Simulation summary

In₂AlP₂As (No. 156), (0001) biaxial strain, ε = -0.8% by r²SCAN -> harmonic average of the effective mass of holes over crystal directions 0.218 m_e, E_strain 1.534 meV atom⁻¹, direction-averaged in-plane stress σ_ip (positive for tension) -1.235 GPa
Pb4SnS2Se3 (R3m) by GGA-PBEsol -> average volume per atom 26.9 Å³ per atom
ordered Mg₀.₂Hg₀.₈Se₀.₄Te₀.₆ (No. 119) by SevenNet-l3i5 (machine-learned potential) -> G_VRH 11.97 GPa, E_Hill 32.42 GPa, elastic stiffness coefficient c11 58.86 GPa, elastic stiffness coefficient c12 21.54 GPa, elastic stiffness coefficient c13 32.23 GPa, elastic stiffness coefficient c33 44.29 GPa
ScTe (P63/mmc), +1% biaxial strain in the (0001) plane by GGA-PBEsol -> calculated energy band gap 0.00 eV
C₁₄H₁₆N₂S₆ (No. 2), under 4 GPa by rVV10 (remark: doubtful: the cell isn't fully relaxed) -> average volume per atom 9.4 Å³ per atom
Cd₂AuZn₃ (No. 166), (0001)-plane biaxial strain: +2%, cell clamped out of plane by GGA-PBEsol -> D(E) averaged from about 0.2 eV below to about 0.2 eV above E_F 0.249 states/eV per atom, direction-averaged in-plane stress σ_ip (positive for tension) 3.359 GPa
Sn₃GeSi₂ (No. 21) by SCAN (remark: doubtful) -> electron band mass 0.02 m_e
Sc₆WO₁₂ (No. 148) by revTPSS (remark: doubtful) -> electron band mass 4.18 m_e
WFePt₆ (No. 123) by GGA-PBEsol -> B_0 280 GPa
In3Y4BN8 (P3m1), at 10 GPa by PBE0 -> calculated E_g^dir 2.085 eV
Ca₂TeF₂ (No. 164), (112̄0) biaxial strain, ε = -0.5% by GGA-PBEsol -> average volume per atom 20.2 Å³ per atom
ordered Ga₀.₅In₀.₅As₀.₇₅Sb₀.₂₅ (No. 156) by GGA-PBEsol (remark: without LO-TO splitting) -> highest Γ-point phonon frequency 248 cm^-1
ordered W₀.₇₅Mo₀.₂₅O₃ (No. 107), (110) biaxial strain, ε = -2% by GW (G0W0@r2SCAN) -> calculated energy band gap 1.09 eV
TaFe₂Al (No. 123) by PET-OMat-S (machine-learned potential) -> G_VRH 108.2 GPa, E_Hill 276.4 GPa, elastic stiffness coefficient c11 369.1 GPa, elastic stiffness coefficient c12 148.6 GPa, elastic stiffness coefficient c13 113.2 GPa, elastic stiffness coefficient c33 371.9 GPa
PbHg₃Te₄ (No. 38), Amm2 ordered phase by HSE -> D(E) averaged from about 0.4 eV below to about 0.4 eV above E_F 0.170 states/eV per atom
BaSrAgBi (No. 216) by LDA -> median optical transition energy 0.744 eV
Ba₂CaAs₂ (No. 36) by GGA-PBEsol -> ΔH_f -1.14 eV/atom
TiNb₄ (No. 69) by MACE-MPA-0 (machine-learned potential) (remark: without LO-TO splitting) -> highest Γ-point phonon frequency 171 cm^-1
teepleite (Na₂H₄BO₄Cl) by GGA-PBEsol -> ΔH_f -1.66 eV/atom
V₆Zn₂N (No. 123) by r²SCAN -> mass density 6.684 g cm⁻³, average nearest-neighbor distance 2.248 angstrom, a-axis lattice constant 4.001 angstrom, cell parameter along the c axis 6.989 angstrom, average distance from the V site to its first coordination shell 2.529 angstrom
Ba₃Ca₃CdAu₄ (No. 8) by WC -> D(E) averaged from about 0.4 eV below to about 0.4 eV above E_F 0.694 states/eV per atom
ordered Hf₁.₅Zr₀.₅C (No. 166) by vdW-DF -> D(E) averaged from about 0.4 eV below to about 0.4 eV above E_F 0.548 states/eV per atom
Co3Pt2PdNi2 (Pmmm), +2.4% uniaxial strain along [001] by MACE-MPA-0 (machine-learned potential) -> average volume per atom 13.0 Å³ per atom
In₂HfSiO₇ (No. 8), under uniaxial strain of +0.8% in the [001] direction by GW (G0W0@HSE06) -> calculated E_g^dir 5.228 eV